Computed values

formula & symmetry & case & functional & remark & result \\
\hline
monoclinic W$_3$MoO$_{12}$ & Cm, #8 & - & r2SCAN meta-GGA & - & lattice constant a 10.72 Å; lattice constant b 10.74 Å; lattice constant c 3.903 Å; density 6.203 g/cm³; mean distance to the nearest neighbour 1.786 Å; β of the conventional cell 90.03 ° \\
hexagonal ZrCuSi & P6$_3$/mmc, #194 & - & OFR2 & - & energy of formation -0.6 eV/atom \\
tetragonal Li$_2$MnSnSe$_4$ & I-4, #82 & (110) in-plane biaxial strain of +3% & DFT (PBEsol) & - & volume 26 Å³/atom \\
trigonal HfTiS$_2$Se$_2$ & P-3m1, #164 & (0001) in-plane biaxial strain of -0.5% & r2SCAN+D3(BJ) & - & volume 22 Å³/atom \\
monoclinic Ni$_2$CuAl$_4$ & C2/m, #12 & - & r2SCAN meta-GGA & - & lattice constant a 10.55 Å; lattice constant b 2.738 Å; lattice constant c 6.550 Å; density 5.080 g/cm³; mean distance to the nearest neighbour 2.410 Å; β of the conventional cell 93.67 ° \\
monoclinic InSbF$_6$ & C2/m, #12 & uniaxially strained by +1.5% along [100] & HSE06 hybrid DFT & - & computed smallest direct gap 4.773 eV; hole mass (harmonic mean over directions) 0.993 m_e; energy relative to the unstrained cell -0.523 meV/atom; uniaxial stress, positive in tension 0.193 GPa \\
CrMn2Cu & Fm-3m & - & MS-B86bl & doubtful & density of states within about 0.2 eV of the Fermi level 0.643 states/eV per atom; mean Fermi velocity 4.308 10⁵ m/s; spin polarisation near the Fermi level -14.81 %; largest spin moment on one atom 3.631 μB \\
hexagonal TiMnAs & P-62m, #189 & uud state & DFT (PBEsol) & - & volume 13 Å³/atom \\
tetragonal AcInOS$_2$ & P4/nmm, #129 & - & AM05 & - & computed band gap 1.5 eV \\
MnCu2Zn & P4/mmm & -1.5% biaxial strain in the (001) plane & MACE-MPA-0 (machine-learned potential) & doubtful: it relaxed to a cell whose proportions differ from the given one's by over 8% & volume 13 Å³/atom \\
Nb2MnSe4 & C2/m & spins alternating (110) planes & HLE17 & - & density of states within about 0.4 eV of the Fermi level 0.388 states/eV per atom; largest spin moment on one atom 4.312 μB \\
La5ScSb6 & C2/m & - & PET-OMAD-S (machine-learned potential) & - & energy of formation -1.0 eV/atom \\
rhombohedral KMg$_2$Zn$_2$Bi$_3$ & R-3m, #166 & - & PET-MAD-S 1.6 (machine-learned potential) & - & energy of formation -0.3 eV/atom \\
monoclinic Cu$_4$Zn$_2$SiGeSe$_6$Te$_2$ & Pm, #6 & - & HSE06 hybrid DFT & - & computed band gap 0.9 eV \\
MgCu2Zn6 & C2/m & - & HSE06 hybrid DFT & doubtful: it includes the strain energy of another functional's geometry & energy of formation 0.0 eV/atom \\
orthorhombic SrPdF$_5$ & Immm, #71 & - & DFT (PBEsol) & - & energy of formation -2.4 eV/atom \\
cubic BaNbO$_3$ & - & (110) in-plane biaxial strain of -1% & r2SCAN meta-GGA & - & density 6.784 g/cm³; mean distance to the nearest neighbour 2.205 Å; shortest distance from Nb to its first shell of neighbours 2.029 Å; longest distance from Nb to its first shell of neighbours 2.048 Å; strain normal to the (110) plane 0.850 % \\
rhombohedral lanthanum yttriate & R-3, #148 & (11-20) in-plane biaxial strain of +1.5% & HSE06 hybrid DFT & - & computed smallest direct gap 5.918 eV; energy relative to the unstrained cell 3.980 meV/atom; mean in-plane stress, positive in tension 2.607 GPa \\
trigonal Ni$_5$Cu$_4$Ge$_2$Sb & P3m1, #156 & - & r2SCAN meta-GGA & doubtful: the cells may differ in a second way, such as a distortion that only some of them made, so their differences needn't come from the stated change & density 9.131 g/cm³; mean distance to the nearest neighbour 2.433 Å; lattice constant a 4.028 Å; lattice constant c 10.54 Å; mean distance from the Ge site to its first shell of neighbours 2.639 Å \\
cubic ZrTiIr$_6$ & Fm-3m, #225 & uniaxially strained by +1.6% along [001] & TM & - & density of states within about 0.2 eV of the Fermi level 0.715 states/eV per atom; energy relative to the unstrained cell 3.432 meV/atom; uniaxial stress, positive in tension 4.861 GPa \\
trigonal InAl$_3$AsSb$_3$ & P3m1, #156 & - & HSE06 hybrid DFT & doubtful: it includes the strain energy of another functional's geometry & energy of formation -0.3 eV/atom \\
MnGeS3 & Cmcm & - & DFT (PBEsol) & - & net moment 0.6 μB/atom \\
cubic Ti$_6$ZnGa & Pm-3, #200 & (001) biaxial strain, ε$_∥$ = +4.5%, ε$_⊥$ = 0 & r2SCAN meta-GGA & - & mean distance to the nearest neighbour 2.654 Å; shortest distance from Zn to its first shell of neighbours 2.847 Å; longest distance from Zn to its first shell of neighbours 2.944 Å \\
rhombohedral LiRuPb$_2$O$_6$ & R3, #146 & - & DFT (PBEsol) & doubtful: two programs disagree under PBEsol & net moment 0.1 μB/atom \\